An ordered monolayer of the alcohol C8H18O (R-OH → RO* + ½ H2, R = octyl) on bare Pt(111) (3.75 molecules per nm², 1 per cell) was studied in r²SCAN+rVV10 on rev-vdW-DF2 geometries (remark: this kind of calculation missed its lab check; such changes were mostly too negative), where its work function shift ΔΦ on coating equals -1.01 eV.
Within rev-vdW-DF2, an ordered monolayer of the carboxylic acid C9H18O2 (R-COOH → RCOO* + ½ H2, R = octyl) on bare Rh(111) surface (4.02 molecules per nm², 1 per cell) (remark: this kind of calculation missed its lab check; such changes were mostly too negative) is found to have a work function shift ΔΦ on coating of -1.42 eV.